Calculated properties

1. NiPtK4H4 in P4/mmm, (110) surface plane, film thickness 11.4 Å: DFT-PBE IP 2.3 eV
2. Cr3InO4Cl4 in Pmm2, ultrathin sheet, 2 layers thick: r2SCANh (remark: doubtful) IP 6.8 eV
3. cotunnite-type CaH2 in Pnma, (100) surface, 5.9 Å film: DFT-PBE IP 5.5 eV
4. RbAuBr3 in C2/m, (010) surface, 11.2 Å film: HSE06@PBE IP 6.9 eV